{"formula": "Se16O31", "sg": "P1", "case": "gap: HSE06, wavelength: 589, thickness: 500", "xc": "r²SCAN+rVV10 with independent particles and HSE06's gap, at long wavelengths", "static refractive index in the independent-particle approximation": 2.13, "long-wavelength birefringence in the independent-particle approximation": 0.315}